Simulation summary

When a strontium substitutional on scandium in InN3ScY (P3m1, no. 156) (1 in 4) is calculated with mBJ (remark: doubtful), the cell spin magnetic moment is 1 μ_B.